Simulation summary

GaN with SiO2 films on its polar faces, Ga atom (bonded to 3 N at 1.98 to 2.02 Å; 3.0 Å from the defect's centre; 0.6 Å into the GaN from the interface at the Ga face (0001) of GaN) at an O vacancy with added F (charge 0; spin moment 1 μB; 1.0 Å into the amorphous SiO2 from the interface at the Ga face (0001) of GaN) in a stack
functional: PBEsol ΔSCF on HSE06 geometries
remark: atoms' shifts narrowly missed their lab check; one small model of the interface
Ga 2p core-level shift in the initial-state approximation, relative to the average for atoms inside the GaN in the absence of the defect: -0.14 eV
final-state contribution to the Ga 2p binding-energy shift relative to the mean line inside defect-free GaN: -0.08 eV

zinc-blende GaSb (F-43m), vacancy of Ga next to a vacancy of Sb, charge -2, atom: Ga with 3 Sb at 2.61 to 2.62 Å, 3.2 Å from the defect
functional: r2SCAN ΔSCF
remark: such values missed their lab check, which had only other elements; one k-point can split like atoms by about 0.3 eV
initial-state contribution to the Ga 2p core-level shift relative to the perfect crystal: 0.25 eV

fully strained Al0.25Ga0.75N epilayer on GaN(0001), Ga atom (bonded to 3 N at 1.96 to 2.00 Å; 1.9 Å from the defect's centre; 0.9 Å into the Al0.25Ga0.75N from the interface at the N face (000-1) of GaN) at an N vacancy (charge 0; spin moment 1 μB; 1.6 Å into the Al0.25Ga0.75N from the interface at the N face (000-1) of GaN) in a stack
functional: PBEsol ΔSCF on HSE06 geometries
remark: atoms' shifts narrowly missed their lab check; one small model of the interface; the alloy is an ordered stand-in; includes this model's interface dipole
Ga 2p core-level shift in the initial-state approximation, relative to the average for atoms inside the GaN in the absence of the defect: 0.30 eV
final-state contribution to the Ga 2p binding-energy shift relative to the mean line inside defect-free GaN: -0.56 eV